Within TM, Ni₂Fe₂CoPd₂ [Pm, No. 6] is found to have a density of states within about 0.4 eV of the Fermi level of 0.992 states/eV per atom, a spin polarisation near the Fermi level of -65.25 % and a largest spin moment on one atom of 2.801 μB.
Zr2TiNi4Si4 [Imm2] was studied in r2SCAN, where its density equals 6.370 g/cm³, its mean distance to the nearest neighbour equals 2.410 Å, its lattice constant a equals 3.790 Å, its lattice constant b equals 6.367 Å, its lattice constant c equals 12.48 Å and its mean distance from Ti to its 6 nearest neighbours equals 2.716 Å.